Task: estimate the r2SCAN result for HgMnSe$_{2}$ [R3m] (remark: not the ground state).
Answer: maximum local spin moment 4.352 μB

Task: estimate the r2SCAN result for a nanosheet of S$_{2}$V.
Answer: maximum local spin moment 0.931 μB

Task: estimate the AM05 result for CdMnTe$_{3}$Zn [Imm2].
Answer: maximum local spin moment 4.213 μB

Task: estimate the HSEsol result for cubic CoLaO$_{3}$ (at 10 GPa) (remark: doubtful).
Answer: maximum local spin moment 0.005 μB

Q: What does WC give for a sheet of MnBiSbSe4?
A: The maximum local spin moment is 4.214 μB.

Task: estimate the PBE+U result for CrF$_{4}$Rb [P4/mbm].
Answer: maximum local spin moment 2.900 μB

Task: estimate the r2SCAN result for SnMn3O7 [P21/m].
Answer: maximum local spin moment 3.770 μB

Q: What does PBEsol+U give for MnO$_{8}$Sr$_{3}$V [R3m]?
A: The maximum local spin moment is 1.573 μB.

Task: estimate the HSE06 result for Cr3Se4 [C2/m] (spins ferromagnetic).
Answer: maximum local spin moment 3.572 μB
In experiments on Cr3Se4 (C2/m), the ordered moment is 3 μB (for Cr, 4.2 K, Cr II site).

Task: estimate the PBE result for Ni$_{3}$O$_{6}$S [R3] (spins ferromagnetic).
Answer: maximum local spin moment 1.579 μB

Task: estimate the PBE result for F$_{6}$Li$_{2}$Mn [P$\bar{3}$1c] (spins alternating (0001) planes).
Answer: maximum local spin moment 2.717 μB and energy relative to the FM-initialized state 0.39 meV per Mn atom

Task: estimate the PBE+U result for Fe$_{3}$LiO$_{12}$V$_{4}$ [R$\bar{3}$].
Answer: maximum local spin moment 3.700 μB